Calculated properties

| Compound | Space group | Theory | Remark | me* [m_0] |
|---|---|---|---|---|
| LaYMo2N6 | Pm | TASK | - | 0.82 |
| Rb2CaSnO4 | P2/m | mBEEF | - | 0.36 |
| InGa4Sb2P3 | Cm | r2SCAN+D3(BJ)-ATM | doubtful | 0.09 |
| rhombohedral Ca2AuN | #160 | DFT-r2SCAN | - | 0.18 |